First-principles data

pristine (1̄11) facet of monoclinic-phase ZrO₂, ordered monolayer of the phosphonic acid C12H27O3P (R-PO(OH)2 → RPO3H* + H*, R = dodecyl, H* on a surface anion), surface density 2.25 molecules per nm², 1 in each cell / BEEF-vdW on rev-vdW-DF2 geometries (remark: this kind of calculation missed its lab check; such changes were mostly too negative; protons moved, so the layer isn't quite the equation's product) / change in work function on coating (the step in the vacuum level, with no band bending): -0.94 eV
pristine (0001) face of the α polymorph of Al₂O₃, ordered monolayer of the thiol C12H26S (R-SH → RS* + H*, R = dodecyl, H* on a surface anion), surface density 3.41 molecules per nm², 2 in each cell / BEEF-vdW on rev-vdW-DF2 geometries (remark: this kind of calculation missed its lab check; such changes were mostly too negative) / change in work function on coating (the step in the vacuum level, with no band bending): 1.09 eV
bare (100)-oriented copper surface, ordered monolayer of the phosphonic acid C10H6F17O3P (R-PO(OH)2 → RPO3H* + ½ H2, R = 1H,1H,2H,2H-perfluorodecyl), surface density 3.16 molecules per nm², 1 in each cell / optB88-vdW on rev-vdW-DF2 geometries (remark: this kind of calculation missed its lab check; such changes were mostly too negative; noisy by about 0.05 eV) / change in work function on coating: 0.28 eV
pristine (1̄11) facet of monoclinic-phase HfO₂, ordered monolayer of the phosphonic acid C12H27O3P (R-PO(OH)2 → RPO3H* + H*, R = dodecyl, H* on a surface anion), surface density 2.29 molecules per nm², 1 in each cell / optB88-vdW on rev-vdW-DF2 geometries (remark: this kind of calculation missed its lab check; such changes were mostly too negative; protons moved, so the layer isn't quite the equation's product) / change in work function on coating (the step in the vacuum level, with no band bending): -1.30 eV